First-principles data

ωB97M-V/SMD//B3LYP-D4 predicts that the 1st TS of In-As scission in InAs wet etching (etchant HF, water solvent, cluster model In(OH)$_2$(H$_2$O)-AsH$_2$) (1 further explicit water, etchant at 1 mol/L, a path on which the metal first binds the new group; at this point: In-F forms and H transfer) has a In-As Wiberg bond order (bond to the leaving group) of 1, an intrinsic atomic orbital charge on the central In of 1.32 e, an intrinsic atomic orbital charge on the leaving As of -0.10 e and a In-F Wiberg bond order (forming bond) of 0.11.